CuHo₃SiS₇ (space group P6₃, No. 173) was studied in r2SCAN, where its elastic constant (C11) equals 140 GPa, its elastic constant (C12) equals 44.6 GPa, its elastic constant (C13) equals 57.6 GPa, its elastic constant (C33) equals 89.5 GPa and its elastic constant (C44) equals 41.8 GPa.
CuCa₂Si₂ (space group C2/m, No. 12) was studied in r2SCAN, where its elastic constant (C11) equals 115 GPa, its elastic constant (C12) equals 39.2 GPa, its elastic constant (C13) equals 23.5 GPa, its elastic constant (C22) equals 135 GPa, its elastic constant (C23) equals 36.7 GPa and its elastic constant (C33) equals 119 GPa.